At the r2SCAN meta-GGA level, Mo4W3Ta in Pmmm shows a mean interband ε2 from 800 to 2500 nm of 29.
At the r2SCAN meta-GGA level, Hf5C4N in Immm shows a mean interband ε2 from 800 to 2500 nm of 9.6.
At the r2SCAN meta-GGA level, CaLaIrCu in Amm2 shows a mean interband ε2 from 800 to 2500 nm of 23.
At the r2SCAN meta-GGA level, ZnPd2Y4 in R-3m shows a mean interband ε2 from 800 to 2500 nm of 42.
At the r2SCAN meta-GGA level, Pt6PdTi in P4/mmm shows a mean interband ε2 from 800 to 2500 nm of 56.
At the r2SCAN meta-GGA level, Cu2Pd2P in Ccc2 shows a mean interband ε2 from 800 to 2500 nm of 29.
At the r2SCAN meta-GGA level, Zn2ZrGe in I4/mmm shows a mean interband ε2 from 800 to 2500 nm of 25.
According to r2SCAN meta-GGA, C14 CeOs2 in P63/mmc has a mean interband ε2 from 800 to 2500 nm of 63.
According to r2SCAN meta-GGA, Ca4SiSb in P4/mmm has a mean interband ε2 from 800 to 2500 nm of 0.80.
According to r2SCAN meta-GGA, TaHfN in C2/m has a mean interband ε2 from 800 to 2500 nm of 35.
At the r2SCAN meta-GGA level, Zn4Ir2La in P42/mnm shows a mean interband ε2 from 800 to 2500 nm of 35.
According to r2SCAN meta-GGA, GaRh5Ca2Ge2 in P4/mbm has a mean interband ε2 from 800 to 2500 nm of 31.